{"formula": "10H-SiC", "sg": "P3m1, trigonal", "xc": "r²SCAN", "magnetic moment [μ_B/atom]": 0.00}
{"formula": "Zn₅Te₄Se", "sg": "P3m1, trigonal", "xc": "r2SCAN+rVV10", "magnetic moment [μ_B/atom]": 0.00}
{"formula": "Pb₃₁OsSe₃₂", "sg": "Fmm2, orthorhombic", "xc": "r2SCAN+rVV10", "magnetic moment [μ_B/atom]": 0.00}
{"formula": "Sr₂ThO₄", "sg": "Pbam, orthorhombic", "xc": "r²SCAN", "magnetic moment [μ_B/atom]": 0.00}
{"formula": "CsCl-type RhGa", "xc": "r²SCAN", "magnetic moment [μ_B/atom]": 0.00}
{"formula": "Ba3Cd9In2", "sg": "Immm", "xc": "r²SCAN", "magnetic moment [μ_B/atom]": 0.00}
{"formula": "Hg₇CdZn₂₄Se₃₂", "sg": "Cm, monoclinic", "xc": "HSEsol", "magnetic moment [μ_B/atom]": 0.00}
{"formula": "Y₃AlO₆", "sg": "Cmc2₁, orthorhombic", "xc": "r²SCAN", "magnetic moment [μ_B/atom]": 0.00}
{"formula": "SrAuGa", "sg": "Pnma", "xc": "r2SCAN+rVV10", "magnetic moment [μ_B/atom]": 0.00}
{"formula": "Mn₅Ga₃", "sg": "P4/mmm, tetragonal", "xc": "r²SCAN", "magnetic moment [μ_B/atom]": 0.00}
{"formula": "WMn₂P₁₂", "sg": "C2/c, monoclinic", "xc": "r²SCAN", "magnetic moment [μ_B/atom]": 0.00}
{"formula": "Cd₂OSe", "sg": "I4̄2d, tetragonal", "xc": "r²SCAN", "magnetic moment [μ_B/atom]": 0.00}
{"formula": "Co3Ru", "sg": "Fm-3m", "xc": "r²SCAN", "magnetic moment [μ_B/atom]": 1.90}
{"formula": "Ba₆ZrO₈", "sg": "Fm3̄m, cubic", "xc": "r2SCAN+rVV10", "magnetic moment [μ_B/atom]": 0.00}
{"formula": "Li₃Ni₅O₁₀", "sg": "P1, triclinic", "xc": "r2SCAN+U", "magnetic moment [μ_B/atom]": 0.00}
{"formula": "Bi₁₆FeGe₁₆Te₄₇", "sg": "P1, triclinic", "xc": "r2SCAN+rVV10", "remark": "the magnetic order is undecided", "magnetic moment [μ_B/atom]": 0.05}
{"formula": "Hf₂CN", "sg": "R3̄m, rhombohedral", "xc": "r²SCAN", "magnetic moment [μ_B/atom]": 0.00}
{"formula": "Mg2Ni2Ta2O9", "sg": "P-3c1", "xc": "r2SCAN+U", "magnetic moment [μ_B/atom]": 0.00}
{"formula": "YInTe₂", "sg": "R3̄m, rhombohedral", "xc": "r²SCAN", "magnetic moment [μ_B/atom]": 0.00}
{"formula": "trirutile Ta₂VO₆", "xc": "r2SCAN+U+rVV10", "magnetic moment [μ_B/atom]": 0.00}
{"formula": "spinel ZnIn2O4", "sg": "Fd-3m", "xc": "HSE", "magnetic moment [μ_B/atom]": 0.00}
{"formula": "YbMgAu", "sg": "Pnma, orthorhombic", "xc": "r²SCAN", "magnetic moment [μ_B/atom]": 0.00}
{"formula": "Y3Sb2Se", "sg": "Immm", "xc": "r²SCAN", "magnetic moment [μ_B/atom]": 0.00}
{"formula": "Hg₂CdSeS₂", "sg": "Cm, monoclinic", "xc": "r²SCAN", "magnetic moment [μ_B/atom]": 0.00}